amorphous Si3N4 with 4.3 NH2 and 4.3 NH per 100 Å² of surface, reaction N-H* + WOCl4 → N-WOCl3* + HCl, 1.16 nm² supercell, gas pressure 10 Pa by transition-state theory on HSE06-D3(BJ)//r2SCAN+rVV10 (remark: r2SCAN+rVV10 missed its lab check on sticking probabilities; includes a surface proton's move; its edge-sharing tetrahedra may be unusually reactive; one patch of a glass that a learned potential made; the saddle may be that of another motion; the slab has a lower form) => Arrhenius activation energy of the surface reaction starting from the adsorbed state at 250 °C 1.29 eV, log10 of the forward rate constant from the adsorbed state (s⁻¹) at 250 °C 3.3
amorphous SiO2 with 4.1×10¹⁴ OH/cm², reaction O-H* + Zr(NMe2)4 → O-Zr(NMe2)3* + HNMe2 (Zr(NMe2)4 = tetrakis(dimethylamido)zirconium) at a full inhibitor layer of (dimethylamino)trimethylsilane (bound by SiMe3(NMe2) + H* → SiC3H9* + C2H7N; 2.8 per nm²), 1.45 nm² supercell, gas pressure 10 Pa by transition-state theory on optB88-vdW//r2SCAN+rVV10 (remark: not checked against measurements; one patch of a glass that a learned potential made; the slab has a lower form; with estimated vibrations) => Arrhenius activation energy of the surface reaction starting from the adsorbed state at 250 °C 1.51 eV, log10 of the forward rate constant from the adsorbed state (s⁻¹) at 250 °C -5.8, log10 of the reverse rate constant in s⁻¹ at 250 °C 5.9, decadic logarithm of the reaction probability per incident molecule at 250 °C -16.2